crystal; symmetry; case; method; remark; formation energy [eV per atom]; measured
MnFe2CoNi8; Pmm2; -; DFT (PBE); -; -0.1; -
S3Se3Sn2Zr; Cm; -; optB88-vdW; -; -0.7; -
AlGaIn2Sb4; R3m; -; MACE-MPA-0 (machine-learned potential); -; -0.1; -
rhombohedral IKO3; -; input structure in space group R3m; PBE+D3; -; -0.9; IKO3 (P1): formation enthalpy = -508.4 kJ/mol (298 K)
YRe2SiC; Cmcm; -; PET-OMat-S (machine-learned potential); -; -0.5; -
ZnSn2O3; P4/nmm; -; DFT-LDA; -; -1.5; -
CPVW; R3m; -; DFT (PBE); -; -0.3; -
BN2Sb; C2/m; -; PET-OMAD-S (machine-learned potential); doubtful: it includes the strain energy of another functional's geometry; -0.1; -
ordered Ta0.75Nb0.25C; Cmmm; -; BLYP; -; -0.7; -
Fe5SnN6; C2/m; -; PET-OMat-S (machine-learned potential); -; 0.4; -
P4Si3; Fd-3m; -; DFT (PBEsol); -; -0.1; -
CdZnSiO4; Imma; -; SevenNet-0 (machine-learned potential); -; -1.7; -